- the reaction HCHO* → CH2* + O* on Ru(0001) precovered with 1.3 PhEt per nm², 1.59 nm² cell, PhEt: ethylbenzene: r2SCAN+rVV10//rev-vdW-DF2 (remark: the same calculation in rev-vdW-DF2 missed its lab check on clean surfaces' barriers; any barrier to entering the layer is left out) transition-state energy referenced to the vapor-phase reactant -0.66 eV